DFT results

## NdCoRuSi<sub>2</sub> (space group I-4m2)
DFT-r2SCAN results
line resistivity at 8 nm linewidth and 300 K (square cross-section, r2SCAN with any spin-orbit coupling correction): 16.0 μΩ-cm
τ<sub>Drude</sub> (300 K, r2SCAN, SOC-corrected where applicable): 16.6 fs
r2SCAN Ziman electron-phonon resistivity at 77 K, SOC-corrected where applicable: 1.95 μΩ-cm
Drude plasma energy at the r2SCAN level, with any correction for the spin-orbit interaction: 4.49 eV
relative increase in electron-phonon resistivity with temperature at 300 K in r²SCAN (spin-orbit correction included, if any): 0.383 % per K
electrical resistivity anisotropy ratio (max/min): 2.59

## Ni<sub>4</sub>Pd<sub>5</sub>(012) (space group Immm)
r2SCAN+rVV10 results
surface energy per unit area: 2.13 J/m²

## TaNb<sub>2</sub>Mo<sub>2</sub> (space group I4/mmm)
DFT-r2SCAN results
rigidity modulus: 64 GPa
elastic modulus: 174 GPa

## PrGaTe<sub>2</sub> (space group P2<sub>1</sub>/m)
DFT-r2SCAN results
ion-clamped dielectric constant (r²SCAN): 14.85

## Ba<sub>2</sub>ThSe<sub>4</sub> (space group Pbam)
r2SCAN+rVV10 results
net magnetic moment μ: 0.00 μB per atom

## Ti<sub>2</sub>NbGe<sub>2</sub> (space group P4/mbm)
DFT-r2SCAN results
energy width of the hyperbolic regime: 0.00 eV
chroma √(a*² + b*²): 2
L* value: 76
a*: 1
CIELAB yellow-blue coordinate b*: 2
lowest principal plasma energy: 3.17 eV

## BaLaSmCuO<sub>5</sub> (space group Cmmm)
r2SCAN+U results
MFP above which phonons contribute half of κ<sub>L</sub> at 300 K from the Boltzmann transport equation with r²SCAN+U: 13.9 nm
four-phonon scattering fraction for heat-carrying modes at 300 K from the Boltzmann transport equation with r2SCAN+U: 9.5 %

## PbSnSe<sub>2</sub> (space group R-3m)
r2SCAN+rVV10 results
bulk modulus B: 55 GPa

## ZnIn2O4 (space group P4122)
DFT-r2SCAN results
bulk modulus B: 164 GPa

## monoclinic ScOF (space group P2<sub>1</sub>/c)
a photodiode's simulation (drift-diffusion, with HSE06's gap and AMSET on r2SCAN's bands) results
remark: for evenly absorbed light, since the calculation absorbs none
photodiode cut-off frequency: 0.84 GHz
photocurrent density at saturation: 303.7 A/cm²

## MgNiF<sub>6</sub> (space group R-3)
r2SCAN+U+rVV10 results
volume: 10.7 Å3/atom

## BaBiO2(NO3) (space group Cm)
r2SCANh results
calculated bandgap: 3.26 eV